Simulation summary

## clean Ir(111), reaction TiCl4 → TiCl3* + Cl* (dissociative adsorption), 1.02 nm² surface cell
rev-vdW-DF2//r2SCAN+rVV10 results
remark: not checked against measurements
pre-reaction adsorption energy, negative when bound: -1.81 eV
overall reaction energy, from the separated reactants to the product: -1.63 eV
energy of the product at the best site found, relative to the separated reactants: -1.67 eV

## Pca2₁ ZrO2 with La on 6.25% and Nb on 6.25% of the cation sites, ε = +2% (biaxial), (001) film, Zr28La2Nb2O64 SQS supercell, uniform P reversal, oxygen moving across the cation planes via a Pbcm structure
r2SCAN+rVV10 results
mean anion travel with respect to the cation sublattice: 0.778 angstrom
Z* of an anion averaged over its travel: -2.07 e